Computed values

Crystal, Symmetry, System, Functional, Remark, Result
tetragonal PbTiO3, "P4mm, #99", "cerium replacing titanium (CeTi), 25% Ce substitution", DFT-HSE06, -, lattice parameter along the a axis 3.898 Å; mean dopant-site bond length (CN = 5) 2.164 Å; ΔV_atom/V_atom 8.671 %
AgHgPS4, "Pc, #7", "antimony replacing sulfur (SbS) (site 1 of 4), 1 of 16 replaced", DFT (LDA), -, total magnetization of the cell 1 μ_B; maximum local spin moment 0.567 μ_B
antiperovskite La3InN, "Pm-3m, #221", "neutral missing lanthanum atom (VLa), 40-atom supercell", DFT-r2SCAN, -, average outward displacement of the defect's nearest neighbors 0.161 Å; largest displacement magnitude among host-lattice atoms 0.205 Å
Hf2Nb2In, "I4/mmm, #139", "silver replacing indium (AgIn), 1 of 5 replaced", DFT-r2SCAN, -, lattice parameter along the a axis 3.415 Å; c lattice constant 17.25 Å; mean dopant-site bond length (CN = 14) 3.208 Å; ΔV_atom/V_atom -0.760 %
(100) Pb3Sn2Se2Te3 surface, "C2/m, #12", d_slab = 19.1 Å, SevenNet-0 (machine-learned potential), -, surface energy 0.22 J m-2
YHf2N3, "P-3m1, #164", -, r2SCAN+SOC, -, mean density of states in a window of roughly ±0.2 eV centred on E_F 0.242 states/eV per atom
Ca5LaN4, C2/m, "(010) surface, 7.2 Å film", DFT-HSE06, doubtful: it includes the strain energy of another functional's geometry, surface energy 0.89 J m-2
ZrMn2P2, I4/mmm, -, DFT-PBEsol, -, formation energy from the elements -0.95 eV/atom
BaCuS2, P4/mmm, -, MN15-L, -, mean density of states in a window of roughly ±0.4 eV centred on E_F 0.316 states/eV per atom
Sb6Se4S2Te3, P-1, -, r2SCAN+D3(BJ), -, average electron effective mass 0.13 m0
Ga4Al4N7P, "Cm, #8", "neutral phosphorus self-interstitial (P(i)), 32-atom supercell, referenced to the pure elements", DFT (LDA), doubtful: it includes the strain energy of another functional's geometry, energy of formation 4.42 eV
Zr2TaSiC4, P3m1, -, DFT-HSE06, -, theoretical electronic band gap 0.00 eV
(100) PdZn3 surface, "I4/mmm, #139", d_slab = 5.5 Å, DFT-r2SCAN, -, surface energy 1.42 J m-2
W2N3, "Cm, #8", "neutral missing nitrogen atom (VN) (site 2 of 4), W-rich limit, 30-atom supercell", r2SCAN+SOC, doubtful: it includes the strain energy of another functional's geometry, energy of formation 1.81 eV
Hf2TiCu4Si4, "C2/m, #12", "neutral missing silicon atom (VSi) (next to 6 Cu, 2 Hf and 1 Ti), 33-atom supercell, referenced to the pure elements", DFT-HSE06, doubtful: it includes the strain energy of another functional's geometry, energy of formation 1.88 eV
SrGaSiH, "P3m1, #156", "tin replacing gallium (SnGa), 1 of 9 replaced", SevenNet-0 (machine-learned potential), -, substitutional energy 0.64 eV
Ti6CSb2, "P-62m, #189", "boron replacing carbon (BC), 1 of 6 replaced", PET-MAD-S 1.6 (machine-learned potential), -, substitutional energy -0.64 eV
(110) MgPt8 surface, "I4/mmm, #139", d_slab = 17.6 Å, DFT-r2SCAN, -, average nearest-neighbour interatomic distance 2.732 Å; slab thickness between the outermost nuclei 15.61 Å; minimum nearest-neighbour distance 2.696 Å
Na2GeSe3, P21/c, "As substituting for Se (site 2 of 3), 1 in 24", DFT-r2SCAN, -, total magnetization of the cell 1 μ_B; maximum local spin moment 0.389 μ_B
(100) Ca2CdAsSb surface, "Cmc21, #36", d_slab = 8.8 Å, HSEsol, -, VBM depth below vacuum 3.97 eV
LiLa2FeO6, "R-3, #148", "gold replacing iron (AuFe), 1 of 4 replaced", r2SCAN+rVV10, not the ground state, total magnetization of the cell 9 μ_B; maximum local spin moment 2.454 μ_B
Rb2LaBiSe4, P2/m, "Ge substituting for Bi, 1 in 4", MACE-MPA-0 (machine-learned potential), -, substitutional energy 1.35 eV
(110) V8Al surface, "I4/mmm, #139", d_slab = 12.6 Å, DFT-r2SCAN, -, surface energy 2.94 J m-2
U3Fe2PtGa3, P3, "Cu substituting for Fe (next to 6 Ga and 3 U), 1 in 6", DFT-PBEsol, doubtful, lattice parameter along the a axis 6.625 Å; c lattice constant 3.981 Å; mean dopant-site bond length (CN = 9) 2.657 Å; ΔV_atom/V_atom 1.301 %